formula & symmetry & case & method & remark & result \\
\hline
In1 N1 O1 Zn1 & Pmc2$_{1}$, #26 & - & DFT (PBEsol) & - & volume 14 Å³/atom \\
Ca1 Ge4 Mg1 O10 & Pmc2$_{1}$, #26 & - & SevenNet-0 (machine-learned potential) & - & formation energy -2.0 eV/atom \\
Sc3Cu4Si2 & P-62m & neutral Si vacancy, 27-atom cell & r2SCAN meta-GGA & - & mean outward shift of the defect site's first shell of neighbours 0.022 Å; largest shift of a host atom 0.149 Å \\
C3 Si2 Ti1 & P3m1, #156 & (11$\bar{2}$0) face, film thickness 9.4 Å & HSE06 hybrid DFT & doubtful: it includes the strain energy of another functional's geometry & surface energy 2.4 J/m2 \\
Au2 Zr1 & I4/mmm, #139 & (110) face, film thickness 7.5 Å & DFT (PBEsol) & - & calculated band gap 0.0 eV \\
Ge1 S3 Sn1 & P2$_{1}$/c, #14 & sheet, 1 ML & r2SCAN+rVV10 & - & ionization potential 5.9 eV \\
B3 N2 P1 & I$\bar{4}$m2, #119 & (100) face, film thickness 5.5 Å & HISS & - & calculated smallest direct gap 2.880 eV \\
Ge1 Sn1 V1 & P3$_{2}$12, #153 & - & r2SCAN meta-GGA & - & density 7.810 g/cm³; mean distance to the nearest neighbour 2.741 Å; lattice constant a 5.043 Å; lattice constant c 7.016 Å; mean distance from Ge to its 10 nearest neighbours 2.846 Å; mean distance from Sn to its 10 nearest neighbours 2.855 Å \\
lutetium cobaltite perovskite & - & (100) face, film thickness 8.1 Å & HSE06 hybrid DFT & - & electron affinity 4.1 eV \\
Ca2CdI6 & C2/m & - & HSE06+D3 & - & calculated smallest direct gap 3.525 eV \\
Fe1 Li1 N1 & Pmn2$_{1}$, #31 & - & DFT (PBEsol) & - & lattice constant a 2.847 Å; lattice constant b 4.611 Å; lattice constant c 4.259 Å; density 4.563 g/cm³; mean distance to the nearest neighbour 1.864 Å; shortest distance between two atoms 1.797 Å \\
LaNi2Si2 & P4/nmm & - & r2SCAN meta-GGA & - & density of states within about 0.2 eV of the Fermi level 0.601 states/eV per atom \\
LaMoN2 & P4/mmm & - & DFT (PBEsol) & doubtful: it relaxed to a cell whose proportions differ from the given one's by over 8% & volume 14 Å³/atom \\
K1 Rb3 Se4 Th1 & P1, #1 & - & DFT (PBEsol) & - & energy of mixing from K4ThSe4 and Rb4ThSe4 in the C2/m structure 1.746 meV/atom \\
Nb4WSe10 & Cm & neutral Se vacancy (site 6 of 10), 45-atom cell, from the pure elements & rVV10 & doubtful: it relaxed to a cell whose proportions differ from the given one's by over 8% & formation energy 2.2 eV \\
Ag1 Mg4 Sc3 & P4/mmm, #123 & (110) face, film thickness 9.8 Å & r2SCAN meta-GGA & - & mean distance to the nearest neighbour 2.977 Å; distance between the film's outermost nuclei 7.696 Å; shortest distance between two atoms 2.799 Å \\
L21 TaCo$_{2}$Al & - & Pb dopant on an Al site (Pb$_{\mathrm{Al}}$), 1 of 8 replaced & PBEsol+DMFT & - & largest lasting moment of a d shell in the paramagnet 0.497 μB; largest instantaneous moment of a d shell 1.460 μB \\
Ge1 Mn1 O5 Y1 & P$\bar{1}$, #2 & - & DFT-LDA & - & largest spin moment on one atom 3.733 μB \\
Co3 Fe5 Ni1 Pt1 & P4mm, #99 & (110) face, film thickness 7.7 Å & PET-OMat-S (machine-learned potential) & - & surface energy 2.2 J/m2 \\
ferroelectric rubidium dihydrogen phosphate & - & F dopant on an O site (F$_{\mathrm{O}}$) (next to 1 H and 1 P), 1 of 16 replaced & mTASK & doubtful & net spin moment of the cell 1 μB \\
Al1 In6 Sb7 & P1, #1 & neutral In vacancy defect (Vac$_{\mathrm{In}}$) (site 2 of 6), calculated in a cell of 28 atoms & DFT (PBEsol) & - & mean outward shift of the defect site's first shell of neighbours -0.476 Å; largest shift of a host atom 0.627 Å \\
Hf5 Si4 & P4$_{1}$2$_{1}$2, #92 & Ti dopant on a Hf site (Ti$_{\mathrm{Hf}}$) (6-fold site), 1 of 20 replaced & optPBE-vdW & - & density of states within about 0.4 eV of the Fermi level 0.523 states/eV per atom \\
KIrS2 & R3m & - & DFT (PBEsol) & without LO-TO splitting & highest zone-center phonon 344 cm-1 \\
Bi1 Sb3 Y4 & Pm$\bar{3}$m, #221 & neutral Sb-on-Bi antisite defect (Sb$_{\mathrm{Bi}}$), calculated in a cell of 32 atoms & HSE06 hybrid DFT & - & calculated gap between filled and empty levels 0.000 eV \\